DFT results

Q: What does vdW-DF2 give for orthorhombic Al2SiO6H2 in Pnma?
A: The elastic stiffness coefficient c33 is 262 GPa, the elastic stiffness coefficient c44 is 97.4 GPa and the elastic stiffness coefficient c66 is 89.0 GPa.

Q: What does MS2 give for tetragonal Au2Zr in I4/mmm?
A: The magnetic moment per atom is 0.06 μB per atom.